Simulation summary

L10 IrTa
functional: WC
density of states within about 0.2 eV of the Fermi energy: 0.732 states/eV per atom
mean Fermi speed: 6.393 10⁵ m/s

Ga<sub>3</sub>SeS (P2/m)
functional: vdW-DF3-opt2
density of states within about 0.2 eV of the Fermi energy: 0.276 states/eV per atom

IrNb (P4/mmm), under biaxial strain of -1.6% in the (110) plane
functional: r2SCAN+SOC
density of states within about 0.2 eV of the Fermi energy: 0.762 states/eV per atom
mean Fermi speed: 6.213 10⁵ m/s

RhRuZrAg (F-43m), in the unit cell of MgZrRuRh
functional: r2SCAN-L
density of states within about 0.2 eV of the Fermi energy: 1.088 states/eV per atom
mean Fermi speed: 2.615 10⁵ m/s

Sn<sub>2</sub>Ti<sub>6</sub>O (Fm-3m)
functional: r2SCAN+rVV10
density of states within about 0.2 eV of the Fermi energy: 1.216 states/eV per atom

InNaSi (P4/nmm)
functional: WC
density of states within about 0.2 eV of the Fermi energy: 0.164 states/eV per atom

AlNbSc<sub>2</sub>C (P4/mmm)
functional: r2SCAN+SOC
density of states within about 0.2 eV of the Fermi energy: 0.539 states/eV per atom

Si3C (P-4m2), +0.8% biaxial strain in the (001) plane
functional: M06-SX
density of states within about 0.2 eV of the Fermi energy: 0.036 states/eV per atom

CoV (Pm-3m)
functional: MS1
density of states within about 0.2 eV of the Fermi energy: 0.494 states/eV per atom
mean Fermi speed: 3.185 10⁵ m/s
spin polarisation in the vicinity of the Fermi level: 58.68 %
max. atomic spin moment m<sub>s</sub>: 1.481 μB

MgAg<sub>5</sub>Ca (I-4m2)
functional: LAK
density of states within about 0.2 eV of the Fermi energy: 0.379 states/eV per atom

VS (Cm)
functional: LDA
density of states within about 0.2 eV of the Fermi energy: 0.596 states/eV per atom
mean Fermi speed: 1.470 10⁵ m/s

GaW<sub>2</sub>Ta (P4/mmm)
functional: LDA
density of states within about 0.2 eV of the Fermi energy: 0.701 states/eV per atom
mean Fermi speed: 3.592 10⁵ m/s